tetragonal Mg2Cd2CoCu3 [P4/mmm] (superlattice, 2/2 stacking) was studied in DFT (LDA) (remark: doubtful), where its compression modulus equals 107 GPa.
Within PET-OMat-S (machine-learned potential), Ta2VFe [P4/mmm] is found to have a compression modulus of 194 GPa.
rhombohedral Ta4Nb2Mo3W3 [R-3m] (superlattice, 1/1 stacking) was studied in PET-OMAD-S (machine-learned potential), where its compression modulus equals 224 GPa.
Within PET-OMat-S+D3(BJ) (machine-learned potential), CaMg2Se3 [P-3m1] is found to have a compression modulus of 62 GPa.